[PBEsol] NaRhSe2 (space group R-3m, no. 166), neutral antisite Rh on the Na sublattice, 28-atom cell: net spin magnetic moment per cell = 2 μB, maximum site-projected spin moment = 1.020 μB
[r²SCAN] Sr2CrTaO6 (space group I4/m, no. 87), neutral vacancy on the O sublattice (6-fold site), 30-atom cell (remark: not the ground state): net spin magnetic moment per cell = 9 μB, maximum site-projected spin moment = 2.782 μB